Simulation summary

| compound | space group | method | remark | result |
|---|---|---|---|---|
| LiPbNpO5 | C2/c | r²SCAN+SOC | - | energy separation of the spin-split valence bands 0.00 meV; valence-band spin-splitting strength αv 0.00 eV Å; spin splitting ΔCB 0.00 meV; spin-splitting coefficient α for conduction electrons 0.00 eV Å |
| NiCu3Al4 | P4/mmm | r²SCAN | - | interband ε2 at 3 eV 14; interband ε2 at 5 eV 6.8 |
| C13H14CoN2O8S2 | P-1 | r²SCAN+rVV10 | - | depth of the opposite-spin VBM below the overall VBM 0.41 eV; spin splitting between the conduction band edges 0.24 eV |
| Dy5Mo2O12 | C2 | HSE06 | 4f levels left out | calculated minimum vertical gap between the valence and conduction bands 1.49 eV |